Simulation summary

amorphous InGaZnO4, Zn atom (bonded to 4 O; 2.98 Å from the defect) at an O vacancy holding one H (charge +1; as H on metal; the missing O was bonded to 1 In, 1 Ga and 1 Zn; nearest metals Ga at 1.7 Å, Zn at 2.1 Å, In at 2.3 Å, Zn at 2.8 Å and Zn at 3.0 Å) by r²SCAN (remark: not checked against measurements; a learned potential made the glass; without the cell's charged background, about 0.2 eV higher per unit of positive charge; with the core hole its sign may differ) -> Zn 1s binding energy shift in the initial-state approximation, relative to the Zn mean in the pristine film -0.31 eV, initial-state Zn 1s core-level binding energy shift relative to the same atom in the defect-free structure 0.17 eV